First-principles data

amorphous HfO2 surface at a coverage of 6.7 OH per nm², surface Hf atom (bonded to 6 O, and to F of the adsorbate; 3.3 Å below the adsorbate-free surface's top heavy atom) beside intact adsorbed SiMe3F, adsorption density 0.84 nm⁻² by PBEsol ΔSCF on r2SCAN+rVV10 geometries (remark: its lab check passed, but had no case like this; one small patch, and a learned potential made the glass; less sure for a transition metal in a compound) -> ΔBE(Hf 4f7/2) vs. the substrate peak 0.30 eV